crystal & symmetry & theory & net moment [μB/atom] \\
\hline
Ca$_{3}$SnTe$_{4}$ & P4/mmm, tetragonal & r2SCANh & 0.0 \\